r²SCAN run on Ca3SiP4 (space group Pnma) finished: CBM effective mass = 1.00 m_0
r2SCAN+rVV10 run on UNaI4 (space group C2/m) finished: CBM effective mass = 0.92 m_0
r2SCAN+U run on MnLiP2O7 (space group C2) finished: CBM effective mass = 1.00 m_0
r²SCAN run on BiCsO2 (space group C2/c) finished: CBM effective mass = 1.10 m_0
r2SCAN+rVV10 run on NaCs5Br6 (space group C2/m) finished: CBM effective mass = 0.40 m_0
r²SCAN run on Cu2Zn(SO3)2·2H2O (space group P2_1/c) finished: CBM effective mass = 1.30 m_0
r²SCAN run on Ta4Ti3Ba2O18 (space group P2_1/c) finished: CBM effective mass = 1.80 m_0
r2SCAN+rVV10 run on LiCsSe (space group P4/nmm) finished: CBM effective mass = 0.72 m_0
r2SCAN+U+rVV10 run on Cr3SBr7 (space group P3m1) finished: CBM effective mass = 1.30 m_0
r2SCAN+U+rVV10 run on FeF3 (space group C2/m) finished: CBM effective mass = 46.00 m_0
r2SCAN+rVV10 run on Bi3InTe6 (space group Cmc21) finished: CBM effective mass = 0.19 m_0
r2SCAN+rVV10 run on InCd2LiSe4 (space group Cm) finished: CBM effective mass = 0.17 m_0
r²SCAN run on MnCe2BaN4 (space group Cmcm) finished: CBM effective mass = 2.20 m_0
r²SCAN run on Ac2CrTeO8 (space group P-1) finished: CBM effective mass = 19.00 m_0
r²SCAN run on Si2BAs (space group I-42d) finished: CBM effective mass = 0.31 m_0
r²SCAN run on IrK2O4 (space group C2/m) finished: CBM effective mass = 4.40 m_0
r²SCAN run on BaAg(SeO4)2 (space group P-1) finished: CBM effective mass = 18.00 m_0
r2SCAN+rVV10 run on PdMgKCl6 (space group C2) finished: CBM effective mass = 17.00 m_0
r²SCAN run on Lu2(CN2)3 (space group R32) finished: CBM effective mass = 1.90 m_0
r²SCAN run on MoCeSrN4 (space group P2_1/m) finished: CBM effective mass = 22.00 m_0
r2SCAN+rVV10 run on Cu3SeI (space group P1) finished: CBM effective mass = 0.26 m_0
r²SCAN run on BeP2 (space group P2_1/c) finished: CBM effective mass = 0.51 m_0
r2SCAN+rVV10 run on ordered MgBr0.5Cl1.5 (space group R-3m) finished: CBM effective mass = 0.37 m_0
r2SCAN+U run on MgCr2O6 (space group Amm2) finished: CBM effective mass = 2.60 m_0
r²SCAN run on ScAcGeO5 (space group C2/c) finished: CBM effective mass = 0.46 m_0
r2SCAN+rVV10 run on Bi3GaBa3 (space group Cmce) finished: CBM effective mass = 0.45 m_0
r2SCAN+rVV10 run on C10H20O2 (space group P21) finished: CBM effective mass = 2.20 m_0
r2SCAN+rVV10 run on RbCaICl2 (space group P4/mmm) finished: CBM effective mass = 0.40 m_0
r²SCAN run on BeMgLiH5 (space group C2/c) finished: CBM effective mass = 0.51 m_0
r2SCAN+rVV10 run on Sn2NpRbBr8 (space group P2/m) finished: CBM effective mass = 2.20 m_0
r²SCAN run on W2Ag3Na3O6F6 (space group R-3) finished: CBM effective mass = 2.40 m_0
r²SCAN run on TiLaKO4 (space group P4/nmm) finished: CBM effective mass = 0.91 m_0